Calculated properties

We ran PBEsol on the band of the bend of OH bonded to Si (mixed with the Si-O stretch of OH bonded to Si; motion of the slab's own bonds; 4 modes per cell) on fully passivated Si(100)-2×1 with one OH on each dimer atom along one side of the row and one H on each along the other (cell area 1.2 nm²) and found that its harmonic wavenumber (intensity-weighted mean) is 890 cm-1.

When an isolated C atom on suspended pristine monolayer h-BN is calculated with HSE06-D3(BJ) on r2SCAN+rVV10 geometries (remark: barely checked against measurements; a lower state that displaces an atom of the sheet isn't counted), the binding energy (at its deepest site, against the free atom, positive if bound) is 1.00 eV.